Calculated properties

Formula & Symmetry & Functional & Result \\
\hline
double perovskite HoO$_{6}$Sr$_{2}$Ta & - & DFT-HSE06 & density 7.34 g/cm³; energy above competing phases -38 meV/atom \\
KLu$_{2}$NaO$_{4}$ & R$\bar{3}$m & DD-r2SCANH with spin-orbit coupling & calculated band gap 6.98 eV \\